[r²SCAN] PtCoAl in C2/m (remark: doubtful: it includes the strain energy of another functional's geometry): formation energy from the elements = -0.6 eV atom⁻¹
[GGA-PBEsol] D019 Ni3In, 4 GPa: magnetization M = 0.1 μB/atom
[DD-r²SCANH] Cs2AuAs in Cmcm, fixed Cs2AuSb cell: theoretical energy band gap = 1.5 eV
[optB86b-vdW] In2BiS in P4/mmm: density of states within about 0.2 eV of the Fermi energy = 0.369 states/eV per atom, ⟨vF⟩ = 9.015 10⁵ m/s